Task: estimate the AM05 result for CuNiSeTe [R3m] (at 12 GPa).
Answer: mean density of states in a window of roughly ±0.2 eV centred on EF 0.570 states/eV per atom and average band velocity magnitude at EF 5.866 10⁵ m/s

Task: estimate the PW91 result for Zr4CdGeC2 [P-6m2].
Answer: mean density of states in a window of roughly ±0.2 eV centred on EF 0.503 states/eV per atom

Q: What does LDA give for PdGeO2 [No. 166]?
A: The mean density of states in a window of roughly ±0.2 eV centred on EF is 0.622 states/eV per atom and the average band velocity magnitude at EF is 2.511 10⁵ m/s.

Q: What does rSCAN give for RuPt [P4/mmm] (-1.6% biaxial strain in the (001) plane)?
A: The mean density of states in a window of roughly ±0.2 eV centred on EF is 1.288 states/eV per atom and the average band velocity magnitude at EF is 5.048 10⁵ m/s.